Simulation summary

Calculations on the gas-phase dissociative electron attachment e⁻ + Ti(SiH3)(NMe2)3 → Ti(NMe2)3⁻ + SiH3 with r2SCAN-D4//ωB97X-D3(BJ) (remark: not checked against measurements; a ground state's spin is unsure) yield a thermochemical onset at 0 K of 2.45 eV.
With r2SCAN molecular dynamics, we obtain for one impact of a neutral 50 eV Ar atom on HfO₂(-111) (monoclinic, clean surface) (incident 30° off normal, on a line 1.97 Å from O 1.0 Å below the top and 0.48 Å from Hf 1.5 Å below the top, slab at 0 K) (remark: not checked against measurements; one trajectory, not a mean) a kinetic energy of the scattered Ar of 26.91 eV, a reflected Ar energy as a percentage of its incident energy of 53.8 %, an exit angle of the scattered Ar from the surface normal of 31 ° and an angular deflection of the scattered argon from its initial direction of 119 °.
Calculations on a C atom (bonded to N and 2 C; C-N 1.37 Å, C-C 1.40 to 1.41 Å) of intact adsorbed benzotriazole on hydroxylated anatase TiO2(001), with 4.7 terminal OH per nm² (coverage 0.78 per nm²) with PBEsol ΔSCF on r2SCAN+rVV10 geometries (remark: not checked against measurements; the real surface's full reconstruction is left out) yield a core-level C 1s binding-energy shift (relative to C bonded to N and 2 C in gaseous benzotriazole, 1.38, 1.40 and 1.41 Å from its heavy neighbours) of 0.00 eV.
Calculations on a surface Si atom (bonded to 3 N, and to N of the adsorbate; 0.2 Å below the adsorbate-free surface's top heavy atom; one of 2 alike) beside reacted SiH2(NHtBu)2 (split into C8H19N2Si (on N and Si), H (on Si) and 2 × H (on N)) on bare β-Si₃N₄ (0001) surface (adsorption density 0.67 nm⁻²) with HSE06 ΔSCF on r2SCAN+rVV10 geometries (remark: its lab check passed, but had no case like this; the surface is metastable, as it has a lower form; other products may be lower) yield a Si 2p3/2 core ionization energy (relative to the vacuum level of the surface with no adsorbate, calibrated using one experimental peak) of 107.14 eV and a Si 2p3/2 BE shift from the substrate signal of 0.33 eV.
With ωB97M-V/SMD//B3LYP-D4 with 12 explicit outer waters, we obtain for [Au(C₁₀H₁₃N₂O₈)(OH)]3− in water (linear, singlet, ligand bound by 1 carboxyl O, protonated at amine N; ligand, in any protonation state: ethylenediaminetetraacetate) a total IAO charge of the explicit outer hydration shell of -0.83 e.
Calculations on F⁻ attack on the germanium model cluster GeH₂(GeH₃)-GeH₃ with Ge–Ge bond rupture in aqueous solution (microsolvated by 2 extra waters, 1 mol/L etchant, direct reaction without forming an adduct, not the most favorable path found) with ωB97M-V/C-PCM//B3LYP-D4 (remark: this method missed its lab check; rough, as a constrained structure stands in for a saddle; ωB97M-V's barriers for Ge and SiGe are far above those from measured etch rates) yield a largest free energy barrier at 25 °C measured from the reactants or any preceding minimum of 133.5 kJ mol⁻¹.
With G0W0 from r2SCAN + r2SCAN relaxation energies, we obtain for a substitutional Ag impurity at the Zr site in orthorhombic lead zirconate (remark: less sure for a partly filled d or f shell; the host's gap is unsure; not converged with the cell's size; not checked against measurements) an acceptor level (0/-) above Ev of 0.51 eV, a double acceptor level (-/2-) above Ev of 1.00 eV and a triple acceptor level (2-/3-) above Ev of 1.10 eV.
With LAK on r2SCAN geometries, we obtain for an O atom (bonded to 4 In at 2.17 to 2.43 Å) in amorphous InZnO_x (In/Zn = 5/1) (sample 6, generated by quenching, no defect introduced) (remark: such values missed their lab check; a learned potential made the glass) an electric quadrupole coupling constant C_Q of the O-17 nucleus of 2.61 MHz.
Calculations on AlAs (F-43m) (in uniaxial strain normal to (111), lateral lattice held) with PBEsol (remark: not checked against measurements) yield a uniaxial-strain ideal strength σ_ideal at the first Cauchy stress maximum of 14.0 GPa and an engineering strain at the peak of the tensile stress–strain curve of 18 %.
With HSE06 on r2SCAN geometries, we obtain for a Ga atom (bonded to 4 O; 3.76 Å from the defect) at interstitial H (charge -1; as H on metal; nearest metals Ga at 1.7 Å, Ga at 1.8 Å, Zn at 2.7 Å, Zn at 3.0 Å and Ga at 3.1 Å) in amorphous GaZnO_x (Ga/Zn = 2/1) (remark: such values missed their lab check; a learned potential made the glass; usually not the lowest form at this charge) a ⁷¹Ga quadrupolar coupling constant C_Q of -18.9 MHz.
With r²SCAN, we obtain for vacancy-assisted diffusion of substitutional Y on In sites in InP (indium phosphide) (path: the lowest for long-range travel, charge -3) a migration barrier of 1.75 eV.
Calculations on a free-standing 0.2 nm thick (11-20) film of Ni2Al3 (P-3m1) (1 atomic layer) with r²SCAN (remark: not checked against measurements) yield an excess energy with respect to bulk at 0 K of 1.512 eV per atom and an excess energy per unit nominal surface area at 0 K of 1.80 J/m^2.
With r2SCAN ΔSCF on r2SCAN+rVV10 geometries, we obtain for a surface Mo atom (bonded to 10 Mo, and to N of the adsorbate; 0.1 Å above the adsorbate-free surface's top heavy atom) beside intact adsorbed tBuNH2 on bare Mo(110) surface (adsorption density 0.89 nm⁻²) (remark: its lab check passed, but had no case like this) a binding energy of the Mo 3d5/2 photoemission line (zero at the Fermi level, calibrated using one measured line) of 227.84 eV, a Mo 3d5/2 BE shift from the substrate signal of -0.06 eV, a Mo 3d5/2 CLS in the initial-state approximation, relative to the substrate peak of 0.10 eV and a final-state relaxation term in BE(Mo 3d5/2) − BE(substrate Mo 3d5/2) of -0.16 eV.
Calculations on a substitutional As impurity at the N site in AlN (aluminum nitride) (net spin moment: 1 μB for charge +1, 0 μB for charge 0) with HISS yield a mass-weighted structural difference ΔQ = (Σ mi ΔR_i²)^½ between charge states +1 and 0 of 1.65 amu^½ Å and a maximum displacement of any atom between the q = +1 and q = 0 geometries of 0.25 Å.
Calculations on Ag on Ce's site in ceria (CeO2) (Fm-3m) with r2SCAN with HSE06 band edges (remark: a charge may not be stable) yield a zero-phonon line (ZPL) for hole capture at q = -2 of 1.91 eV, a relaxation energy E_rel (hole capture, initial charge -2) of 0.92 eV, an average phonon energy ⟨ħω⟩ for hole trapping at a defect of charge -2 of 28 meV, a ΔEb (classical, nonradiative hole capture, q = -2) of 0.27 eV and a PL FWHM (300 K, hole capture, initial charge -2) of 0.54 eV.
Calculations on the Si–vacancy complex (Si_Ga–V_In) in monoclinic InGaZnO₄ (IGZO) (P2/m) (cation-ordered, 6-fold O-coordinated In site at a mean 2.19 Å, total moment 1 μB (charge +1) and 2 μB (charge 0), metastable at charges +1 and 0) with HSE06 (remark: the same atoms are lower as another defect; may be a broken-symmetry spin state; one charge is never the lowest (negative U); depends on the cell's size; such values missed their lab check) yield an effective harmonic phonon energy of the q = +1 potential energy curve in the +1/0 configuration coordinate diagram of 23 meV, an energy released on relaxing charge state 0 from the equilibrium geometry of charge state +1 to its own of 0.70 eV, a Huang-Rhys parameter for charge state 0, from the relaxed geometry of charge state +1 of 19, an effective harmonic phonon energy of the q = 0 potential energy curve in the +1/0 configuration coordinate diagram of 29 meV and a PL FWHM (0 K, electron capture, initial charge +1) of 0.43 eV.
Calculations on a Zn atom (bonded to 5 O at 1.96 to 2.23 Å) in amorphous InZnO_x (In/Zn = 1/5) (sample 6, generated by quenching, no defect introduced) with LAK on r2SCAN geometries (remark: such values missed their lab check; a learned potential made the glass; the sign means little, as η is near 1) yield a ⁶⁷Zn quadrupolar coupling constant C_Q of -20.2 MHz.
With HSE06 on r2SCAN+rVV10 geometries, we obtain for a bilayer of α-In2Se3-type Ga2Te3 (fourfold side up) on α-In2Se3-type Ga2Te3 (fourfold side down) in AbBcA CaBbC stacking (sites lettered from the bottom, anions in capitals) (remark: not checked against measurements; a layer's own planes slip at some shifts, so it may keep its form only by symmetry) a calculated band-gap energy of 0.49 eV.
With PBE0-D3(BJ)//ωB97X-D3(BJ), we obtain for gaseous Rh(CH3CH2O)Cl2 a ΔE(singlet → triplet) of 2.5 kJ mol⁻¹.
With PBEsol, we obtain for monolayer α-In₂Se₃-type Al₂S₂Se whose planes run S, Al, S, Al, Se from the bottom (polar AbBaC arrangement on the lattice of the polar form, which has its tetrahedrally coordinated metal below) (remark: not checked against measurements) an E − E_polar of 5.56 meV per 5-atom cell.
With rev-vdW-DF2, we obtain for the reaction CH3NH* → CH3N* + H* on Pt(111) a N-H bond length in the transition state (breaking bond) of 1.46 Å, an absolute value of the transition-state imaginary frequency, frozen slab of 1100 cm⁻¹, a net atomic Bader charges summed over the adsorbate in the transition state of -0.18 e and a change in forward activation energy on including zero-point energy of -0.18 eV.
With HISS, we obtain for Ga_Si near the interface of the Si₃N₄-capped polar faces of Al₀.₂₅Ga₀.₇₅N (1.9 Å into the amorphous Si3N4 from interface 1, the metal face, (0001), of Al0.25Ga0.75N against Si3N4, at a site bonded to 4 N, Fermi level at the VBM of Al0.25Ga0.75N, against α-Ga and Si) (remark: one site in one model; includes a wider rearrangement of the stack; the defect moves or rebonds away from this site; a hybrid's energy for a metal is a doubtful reference; not checked against measurements) a formation energy, charge state +1 of 1.42 eV.
With optB86b-vdW, we obtain for a parallel bilayer of GaSe-type InTe in AbbA BccB stacking (site order: bottom to top, uppercase = anion) (remark: not checked against measurements; sensitive to the choice of valence shells) an interlayer distance between facing atomic planes of 3.223 Å.
With transition-state theory on HSE06-D3(BJ)//r2SCAN+rVV10, we obtain for the reaction SiH2Cl* → SiHCl* + H* (decomposition of an adsorbed fragment; the group's H moves to a surface Ge atom that is bonded to its site, and its Si atom bonds to a surface Ge atom that is bonded to its site) at neighbouring atoms of two dimers in one row (Ge-SiH2Cl and Ge-Cl) on Ge(001) 2×1 surface without co-adsorbates (2.56 nm² supercell) (remark: r2SCAN+rVV10 missed its lab check on barriers; a state with two lone dangling bonds may have a lower, spin-polarized form; the reference surface relaxed to a lower form) a log10(k/s⁻¹) at 300 °C of 6.3, a log10(k/s⁻¹) at 400 °C of 7.2 and a log10(k/s⁻¹) at 500 °C of 7.9.